Si(OEt)4 adsorbed on amorphous InGaZnO4 with 6.9 OH per nm², adsorbed as the whole molecule, 0.86 per square nanometre by HSE06-D3//r2SCAN+rVV10 (remark: not checked against measurements; partly dissociated, with a bond stretched by over 18%; one small patch, and a learned potential made the glass; the surface is metastable, as it has a lower form; a bond of the surface opens) => adsorption energy (negative if bound) -1.66 eV
α-cristobalite SiO2(101) with 4.9 single silanols per nm², band of the torsion of OH bonded to Hf (one mode per cell) at the reacting site before the step Hf-O-H* + SiCl4 → Hf-O-SiCl3* + HCl (earlier: HfCl4 binds at O-H and loses Cl as HCl, then H2O replaces the grafted group's Cl with OH, releasing HCl (three times)), 1.6 nm² cell by r2SCAN+rVV10 (remark: less sure, as it couples to atoms that were held) => participation of the named motion in the band 79 %